Calculated properties

compound & symmetry & system & theory & result \\
\hline
(100) skutterudite-type NiSb$_{3}$ surface & - & Sb termination above Ni and, on the other side, Sb termination above Sb and Ni & r²SCAN & surface energy γ̄ (mean of top and bottom surfaces) 0.52 J/m2; mean tensile surface stress averaged over in-plane directions 0.9 N/m \\
Y$_{5}$Ge$_{1.5}$Ga$_{1.5}$ & P6$_{3}$/mcm & random alloy & r²SCAN & mixing enthalpy -12.7 meV per atom; symmetric Margules parameter W -0.136 eV per shared site; net spin magnetic moment per atom 0.01 μ_B/atom; crystallographic density D$_{x}$ 5.29 g cm⁻³; volume expansion relative to Vegard's rule 0.0 % \\